Task: estimate the r2SCAN meta-GGA result for SrGe5 (space group Imma).
Answer: Vzz(Sr) -3.66 ×10²¹ V/m², EFG asymmetry parameter η at the Sr site 0.06, Sr quadrupolar coupling constant CQ (absolute value) 27.0 MHz and highest-frequency Sr NQR line 4.49 MHz

Q: What does r2SCAN meta-GGA give for the 119Sn nuclear gamma resonance (NGR) spectrum of SrAuSn (space group Pnma, No. 62)?
A: The mean isomer shift δ with respect to CaSnO3 or SnO2 is 1.93 mm/s.

Task: estimate the r2SCAN meta-GGA result for La8Mg (space group I4/mmm, No. 139).
Answer: cell volume per atom 35.5 Å³/atom

Task: estimate the r2SCAN meta-GGA result for BaMg2Cu (space group Cmcm, No. 63).
Answer: Ba 5d PDOS at EF (states/eV/Ba atom) 0.97 and Cu 3d PDOS at EF (states/eV/Cu atom) 0.056